Simulation summary

a collision-limit estimate on r²SCAN-D4//PBE0-D3(BJ) gives the gas-phase reaction ScCp2(OH) → ScCp2 + OH (remark: not checked against measurements) a log10 of an upper bound on the high-pressure rate constant in s⁻¹ (200 °C) of -35.3, a log10 of an upper bound on the high-pressure rate constant in s⁻¹ (300 °C) of -26.1 and a log10 of an upper bound on the high-pressure rate constant in s⁻¹ (400 °C) of -19.7.
a collision-limit estimate on ωB97M(2)//PBE0-D3(BJ) gives the gas-phase reaction SiH3(GeH3) → SiH3 + GeH3 (remark: not checked against measurements) a log10 of an upper bound on the high-pressure rate constant in s⁻¹ (200 °C) of -16.0, a log10 of an upper bound on the high-pressure rate constant in s⁻¹ (300 °C) of -10.1 and a log10 of an upper bound on the high-pressure rate constant in s⁻¹ (400 °C) of -6.0.
a collision-limit estimate on ωB97M(2)//PBE0-D3(BJ) gives the gas-phase reaction Mg(acac)2 → Mg(acac) + acac (acac: acetylacetonato) (remark: not checked against measurements) a log10 of an upper bound on the high-pressure rate constant in s⁻¹ (200 °C) of -35.8, a log10 of an upper bound on the high-pressure rate constant in s⁻¹ (300 °C) of -25.8 and a log10 of an upper bound on the high-pressure rate constant in s⁻¹ (400 °C) of -18.8.
a collision-limit estimate on ωB97M(2)//PBE0-D3(BJ) gives the gas-phase reaction GeCl3(SH) → GeCl3 + SH (remark: not checked against measurements) a log10 of an upper bound on the high-pressure rate constant in s⁻¹ (200 °C) of -16.8, a log10 of an upper bound on the high-pressure rate constant in s⁻¹ (300 °C) of -10.8 and a log10 of an upper bound on the high-pressure rate constant in s⁻¹ (400 °C) of -6.6.
a collision-limit estimate on ωB97M(2)//PBE0-D3(BJ) predicts that the gas-phase reaction Rh(MeCp)(CO)2 → Rh(MeCp)(CO) + CO (remark: not checked against measurements; a ground state's spin is unsure) has a log10 of an upper bound on the high-pressure rate constant in s⁻¹ (200 °C) of -7.5, a log10 of an upper bound on the high-pressure rate constant in s⁻¹ (300 °C) of -3.1 and a log10 of an upper bound on the high-pressure rate constant in s⁻¹ (400 °C) of 0.1.
a collision-limit estimate on ωB97M(2)//PBE0-D3(BJ) predicts that the gas-phase reaction Ni(CO)4 → Ni(CO)3 + CO (remark: not checked against measurements) has a log10 of an upper bound on the high-pressure rate constant in s⁻¹ (200 °C) of 1.0, a log10 of an upper bound on the high-pressure rate constant in s⁻¹ (300 °C) of 4.0 and a log10 of an upper bound on the high-pressure rate constant in s⁻¹ (400 °C) of 6.1.
a collision-limit estimate on ωB97M-V//PBE0-D3(BJ) gives the gas-phase reaction In(MeCp)3 → In(MeCp)2 + MeCp (remark: not checked against measurements; a species has a lower, rearranged form) a log10 of an upper bound on the high-pressure rate constant in s⁻¹ (200 °C) of -1.5, a log10 of an upper bound on the high-pressure rate constant in s⁻¹ (300 °C) of 2.5 and a log10 of an upper bound on the high-pressure rate constant in s⁻¹ (400 °C) of 5.3.
a collision-limit estimate on ωB97M(2)//PBE0-D3(BJ) gives the gas-phase reaction MoCl5(SMe2) → MoCl5 + Me2S (remark: not checked against measurements) a log10 of an upper bound on the high-pressure rate constant in s⁻¹ (200 °C) of 8.6, a log10 of an upper bound on the high-pressure rate constant in s⁻¹ (300 °C) of 10.3 and a log10 of an upper bound on the high-pressure rate constant in s⁻¹ (400 °C) of 11.5.
a collision-limit estimate on r²SCAN-D4//PBE0-D3(BJ) predicts that the gas-phase reaction Ni(CO)3(N2) → Ni(CO)3 + N2 (remark: not checked against measurements) has a log10 of an upper bound on the high-pressure rate constant in s⁻¹ (200 °C) of 11.5, a log10 of an upper bound on the high-pressure rate constant in s⁻¹ (300 °C) of 12.4 and a log10 of an upper bound on the high-pressure rate constant in s⁻¹ (400 °C) of 13.1.
a collision-limit estimate on r²SCAN-D4//PBE0-D3(BJ) predicts that the gas-phase reaction IrF → Ir + F (remark: not checked against measurements; spin-orbit coupling is treated only roughly) has a log10 of an upper bound on the high-pressure rate constant in s⁻¹ (200 °C) of -28.4, a log10 of an upper bound on the high-pressure rate constant in s⁻¹ (300 °C) of -20.8 and a log10 of an upper bound on the high-pressure rate constant in s⁻¹ (400 °C) of -15.4.
a collision-limit estimate on ωB97M-V//PBE0-D3(BJ) gives the gas-phase reaction Sc(OiPr)3 → Sc(OiPr)2 + OiPr (remark: not checked against measurements) a log10 of an upper bound on the high-pressure rate constant in s⁻¹ (200 °C) of -34.0, a log10 of an upper bound on the high-pressure rate constant in s⁻¹ (300 °C) of -24.8 and a log10 of an upper bound on the high-pressure rate constant in s⁻¹ (400 °C) of -18.3.
a collision-limit estimate on ωB97M-V//PBE0-D3(BJ) predicts that the gas-phase reaction NbFCl4 → NbCl4 + F (remark: not checked against measurements) has a log10 of an upper bound on the high-pressure rate constant in s⁻¹ (200 °C) of -29.8, a log10 of an upper bound on the high-pressure rate constant in s⁻¹ (300 °C) of -21.6 and a log10 of an upper bound on the high-pressure rate constant in s⁻¹ (400 °C) of -15.9.